Computed values

| Crystal | System | Method | Remark | In–In distance of closest approach in the simulation cell [Å] | Minimum In–O pair separation r<sub>min</sub> attained in the simulation box [Å] | Minimum In–Zn pair separation r<sub>min</sub> attained in the simulation box [Å] | O–O distance of closest approach in the simulation cell [Å] | Minimum O–Zn pair separation r<sub>min</sub> attained in the simulation box [Å] | Zn–Zn distance of closest approach in the simulation cell [Å] |
|---|---|---|---|---|---|---|---|---|---|
| InGaZnO<sub>4</sub> | knocked-on oxygen atom, layered, Ga/Zn-ordered structure, axes b < a < c, bonded to 2 Ga and 2 Zn, 182-atom cell at 0 K, kicked along [0.08 1 0.03], 40° from pointing at a bonded neighbour, on a line that passes 0.6 Å from the O atom 3.2 Å ahead, one trajectory after a recoil of 17.2 eV | r2SCAN molecular dynamics | may be off, as a trajectory didn't conserve energy well | 3.17 | 2.01 | 3.17 | 1.36 | 1.46 | 2.51 |